Calculations on the (110) face of lead tin selenide (Pb₃SnSe₄) in P4/mmm (15.1 Å film) with LDA yield a conduction band minimum below the vacuum level of 4.17 eV.
Calculations on substitutional Pt on the Fe site in tantalum iron phosphide (Ta₄FeP) in P4/mcc (1 in 4) with PBEsol yield a ΔE_sub of -0.50 eV.
Calculations on substitutional Mn on the Ni site (site 3 of 4) in Ni₄In₃Bi₃ intermetallic in Pm (25% Mn) with r²SCAN yield a density of states within about 0.4 eV of the Fermi energy of 0.551 states/eV per atom, a spin polarisation near the Fermi level of -10.41 %, a total magnetization of the cell of 3.969 μB and a maximum local spin moment of 3.753 μB.
Calculations on L12 Pt₃Sn in Pm3̄m with r²SCAN yield a density of states within about 0.4 eV of the Fermi energy of 0.319 states/eV per atom.
With BEEF-vdW, we obtain for the (100) face of tantalum ruthenium germanide (TaRu₂Ge) in I4/mmm (10.3 Å film) a density of states within about 0.2 eV of the Fermi energy of 0.743 states/eV per atom.
With PBEsol, we obtain for the (0001) face of Mg₄Zn₃ intermetallic in P6₃/m (9.2 Å film) a WF of 3.88 eV.
With BEEF-vdW, we obtain for the (100) face of uranium cobalt phosphide (UCoP₂) in P4/nmm (7.3 Å film) a magnetic moment of 0.38 μB/atom.
Calculations on the (11-20) surface of InMnVF6 in P312 (5.5 Å film) with HSE06 yield a maximum local spin moment of 4.333 μB.